Simulation summary

According to HSE06@PBE, orthorhombic HfZrSr$_2$O$_6$ (#25) has a computed lowest direct band-gap energy E$_{dir}$ of 5.725 eV.
According to vdW-DF-C09, orthorhombic ordered Ta$_{0.5}$Nb$_{0.5}$O$_2$ (#47) (+1.2% uniaxial strain along [010]) has an electronic density of states near the Fermi level (within about 0.4 eV) of 0.400 states/eV per atom.
According to DFT (PBE), Al3PAs2 (I-4m2) has a C$_{13}$ of 52.77 GPa, a C$_{33}$ of 110.1 GPa, a C$_{44}$ of 53.96 GPa, a Voigt-Reuss-Hill Poisson ratio ν$_{VRH}$ of 0.256, a H$_V$ (empirical estimate) of 6.366 GPa and a polycrystalline longitudinal sound velocity of 6.326 km s⁻¹.
According to B3LYP, CdHgSe2 (P-4m2) (at 4 GPa) has a computed lowest direct band-gap energy E$_{dir}$ of 1.155 eV.
At the r2SCAN meta-GGA level, monoclinic ordered W$_{0.25}$Mo$_{0.75}$N (#12) (+3% uniaxial strain along [010], other dimensions held) shows an electronic density of states near the Fermi level (within about 0.2 eV) of 0.427 states/eV per atom, an energy relative to the unstrained structure of 16.23 meV/atom and a longitudinal stress in uniaxial tension (+) or compression (−) of 17.01 GPa.
At the WC level, alpha-molybdenum digermanide shows an electronic density of states near the Fermi level (within about 0.4 eV) of 0.148 states/eV per atom.
According to DFT (PBE), a sheet of ZrS2 (on the lattice of TiS2) has a lowest ω$_{opt}$(Γ) (< 0 if imaginary) of 130.2 cm^-1.
According to DFT (PBEsol), a free-standing 2D crystal of PtSSe (remark: doubtful) has an ionization potential of 6.0 eV.